{"compound": "ZrO₂ in the amorphous state", "system": "reaction Zr-O + H2 → Zr-H + H-O of one molecule with one Zr-O bond, for one 2.13 Å Zr–O linkage taken as typical, its attacked Zr having 6 bonds to O and its outgoing O bridging 3 Zr at 110° and 143° to the linkage, computed at the transition state", "method": "r2SCAN+rVV10", "remark": "a learned potential made the glass; other bonds change too; the attacked bond doesn't fully break", "Bader charge of the attacked Zr [e]": 2.60, "Bader charge of the leaving O [e]": -1.28, "Bader charge of the molecule's attacking H [e]": -0.42, "Bader charge of the transferred H [e]": 0.42}
{"compound": "ZrSiO₄ in the amorphous state", "system": "reaction Zr-O + H2O → Zr-OH + H-O of one molecule with one Zr-O bond, activated complex at one 2.07 Å bond selected for a low-lying TS, attacked Zr centre with 5 O ligands, departing O linked to 3 Zr at 99° and 155° to that bond", "method": "r2SCAN+rVV10", "remark": "a learned potential made the glass; other bonds change too; the attacked bond doesn't fully break", "Bader charge of the attacked Zr [e]": 2.66, "Bader charge of the leaving O [e]": -1.34, "Bader charge of the molecule's O [e]": -1.32, "Bader charge of the transferred H [e]": 0.63}
{"compound": "amorphous Zr2Al2O7", "system": "reaction Zr-O + HF → Zr-F + H-O of one molecule with one Zr-O bond, at one 2.28 Å bond picked as typical, with the attacked Zr bonded to 8 O, and the leaving O to 2 Al and 2 Zr at angles of 99°, 102° and 135° to the bond, before the molecule comes", "method": "r2SCAN+rVV10", "remark": "a learned potential made the glass", "Bader charge of the attacked Zr [e]": 2.65, "Bader charge of the leaving O [e]": -1.54}